DFT results

compound, symmetry, method, E_form [eV/atom]
La6Te4SO, C2/m, BEEF-vdW, -1.8